Calculated properties

half-Heusler RuHfSb, neutral Hf antisite on the Sb site (Hf(Sb)), 24-atom cell, μ_i = μ_i(pure element) / DFT-HSE06 (remark: doubtful: it includes the strain energy of another functional's geometry) / formation energy: 0.23 eV